crystal; space group; case; theory; result
trigonal MgBe2P2; P-3m1, No. 164; -; rSCAN; calculated Eg 1.02 eV
orthorhombic TiNbO4; Cmmm, No. 65; -1.5% uniaxial deformation along [100]; PET-MAD-S 1.6 (machine-learned potential); "strain energy 3.517 meV/atom; uniaxial normal stress (compression negative) -6.788 GPa"